Computed values

[harmonic transition-state theory on optB88-vdW//rev-vdW-DF2] the reaction Ru(EtCp)(dmpd)* → Ru(cyclo[C(CHCH3)CHCHCHCH])(dmpd)* + H* on Ru(0001) precovered with 0.6 dmpd per nm², 1.59 nm² cell, dmpd: 2,4-dimethylpentadienyl (remark: the same calculation in rev-vdW-DF2 missed its lab check on clean surfaces' barriers; any barrier to entering the layer is left out; may be too fast, as any rise to the separated fragments isn't counted): log10 of the reactive sticking probability at 300 °C, assuming no blocking by the layer = 0.0
[harmonic transition-state theory on r²SCAN+rVV10//rev-vdW-DF2] splitting of surface-bound N2H4 into 2 surface-bound NH2 fragments on molybdenum(110) with a pre-existing bromine coverage of 6.2 atoms per nm², 1.12 nm² surface supercell (remark: the same calculation in rev-vdW-DF2 missed its lab check on clean surfaces' barriers; any barrier to entering the layer is left out): log10 of the reactive sticking probability at 300 °C, assuming no blocking by the layer = 0.0